Computed values

Within r²SCAN+U, VNbRa₂O₆ in I4/mmm is found to have a hole effective mass in the ab plane of 6.3 m_0 and a hole effective mass along the c axis of 5.7 m_0.